compound, symmetry, case, theory, remark, result
orthorhombic V2Ru2PtAu3, Fmmm, -, DFT-LDA, doubtful: it includes the strain energy of another functional's geometry, ΔH_mix relative to VRuPt2 (P4/mmm) and VRuAu2 (P4/mmm) 29.33 meV/atom
monoclinic Lu3S4, C2/m, -, SevenNet-l3i5 (machine-learned potential), -, elastic-constant Debye temperature TD 251.8 K
cubic cesium silver indium chloride, -, -, DFT (PBEsol), -, formation energy per atom -1.45 eV/atom
monoclinic Al5N2PAs2, Cm, -, DFT-LDA, -, V/N 15.9 Å3/atom
tetragonal W2IrCu, I4/mmm, -, DFT (r2SCAN), -, lowest optical phonon frequency at Γ (imaginary shown as negative) 93.49 cm⁻¹
tetragonal PtNi2Ge3, P4/mmm, -, PET-OMat-S (machine-learned potential), -, elastic stiffness constant C11 131.1 GPa; elastic stiffness constant C12 126.2 GPa; elastic stiffness constant C13 121.3 GPa; elastic stiffness constant C33 125.8 GPa; elastic stiffness constant C44 -8.47 GPa
orthorhombic NiAgC4N4, Cmcm, -, r²SCAN+rVV10, -, formation energy per atom 0.50 eV/atom
Ga4Al3P3Sb4, R3m, +6.75% shear strain between [0001] and [1-100], DFT (PBEsol), -, calculated energy band gap 0.00 eV
tetragonal Ti2Mo, I4/mmm, -, optB88-vdW, doubtful: it includes the strain energy of another functional's geometry, formation energy per atom -0.07 eV/atom
tetragonal CsZn4P3, P4/mmm, "+2.4% uniaxial strain along [001], other dimensions held", HSEsol, -, calculated smallest valence-to-conduction band gap at the same k-point 0.888 eV
hexagonal ordered Si0.5Sn0.5, P63mc, +1% biaxial strain in the (0001) plane, PET-OMAD-S (machine-learned potential), without LO-TO splitting, ω_max(Γ) 338 cm⁻¹
trigonal RhNiCu, P3m1, -, hybrid DFT (HSE06), -, DOS within ~0.2 eV of EF 0.380 states/eV per atom; spin polarization around the Fermi energy -25.14 %; maximum local spin moment 1.216 μB